r²SCAN+rVV10 run on surface of dried amorphous SiO₂, with exposed Si atoms under strain and 1.4 free OH per square nanometre, O atom (in C6H15O3Si; bonded to C and Si; one of 2 alike) of reacted Si(OEt)4 (split into C6H15O3Si (on O) and C2H5O (on Si)), adsorption density 0.69 nm⁻² (remark: one small patch, and a learned potential made the glass; the surface is metastable, as it has a lower form; other products may be lower) finished: d(O–C) = 1.43 Å, d(O–Si) = 1.63 Å, vertical position with respect to the top non-H surface atom prior to adsorption = 1.4 Å